Computed values

## PbSbAsO6 [No. 163]
r2SCAN results
remark: doubtful: it includes the strain energy of another functional's geometry
energy of mixing from PbAs2O6 and PbSb2O6 in the P-31m structure: 13.58 meV/atom